Hf2GeN in P63/mmc, O substituting for N, 1 in 8; DFT-HSE06; D(E) averaged from about 0.4 eV below to about 0.4 eV above E_F: 0.339 states/eV per atom
LaSnSe in I4/mmm, No. 139, neutral Sn interstitial, 30-atom cell; DFT-PBEsol; D(E) averaged from about 0.4 eV below to about 0.4 eV above E_F: 0.312 states/eV per atom
Ta3IrRh2 in P4/mmm, No. 123, neutral Rh antisite on the Ta site (next to 8 Rh and 4 Ta), 24-atom cell; DFT-r2SCAN; average nearest-neighbor outward relaxation at the defect site: -0.024 Å; maximum change in position of a host atom: 0.039 Å
La2Cu2GeSn in P-6m2, No. 187, (11-20) surface plane, 8.8 Å film; DFT-HSE06 (remark: doubtful); D(E) averaged from about 0.2 eV below to about 0.2 eV above E_F: 0.188 states/eV per atom
Zr2TiC2 in C2/m, No. 12, neutral C vacancy (next to 1 Ti and 5 Zr), 30-atom cell, from the pure elements; r2SCAN+SOC (remark: doubtful: it includes the strain energy of another functional's geometry); defect formation enthalpy ΔH_f: 2.49 eV
MgGa2 in I4/mmm, No. 139, (110) surface plane, 10.7 Å film; DFT-HSE06; calculated electronic band gap: 0.00 eV
Pd13Te3 in Fd-3m, No. 227, Cu at the Pd position (next to 1 Te), 1 in 26; DFT-HSE06; D(E) averaged from about 0.4 eV below to about 0.4 eV above E_F: 0.418 states/eV per atom
PtPd2Ag6 in C2/m, No. 12; DFT-r2SCAN; average volume per atom: 16.4 Å³ per atom
NiAgCu4 in P-3m1, No. 164, (11-20) surface plane, 7.8 Å film; DFT-PBEsol (remark: doubtful: two programs disagree under PBEsol); largest local magnetic moment (spin contribution): 0.412 μB
SnSiGe2 in Imm2, (110) surface, 11.8 Å film, hydrogen-capped; r2SCAN+rVV10; electron affinity: 3.49 eV
UCuBi2 in P4/nmm, No. 129, (100) surface plane, 6.8 Å film; DFT (LDA) (remark: not the ground state); γ_surf: 1.05 J/m²
NbW3Se8 in Pmm2, No. 25, As at the Se position (site 2 of 4), 1 in 16; SG4; D(E) averaged from about 0.4 eV below to about 0.4 eV above E_F: 0.417 states/eV per atom